Computed values

K3SnTe3 (P21/c) | r2SCAN+rVV10 | formation energy from the elements -0.99 eV atom⁻¹